Computed values

crystal & space group & system & functional & result \\
\hline
LaCoAs2 & P4/nmm & no spin & r2SCAN & G 42 GPa; Young's modulus 111 GPa \\
Cs5GdS4 & I-4 & - & PBE & maximum local magnetic moment 6.90 μB; saturation magnetization 0.18 T; energy of the lowest non-ferromagnetic order relative to the ferromagnetic state 0.0 meV per magnetic atom \\